DFT results

NbHfSi2 (Pmmn) by GGA-PBE → density of states N(E) averaged over approximately E_F ± 0.2 eV 0.418 states/eV per atom
ordered In0.25Ga0.75Se0.75S0.25 (P3m1), -2.4% biaxial strain in the (0001) plane by SevenNet-l3i5+D3(BJ) (machine-learned potential) → cell volume per atom 24.2 Å3/atom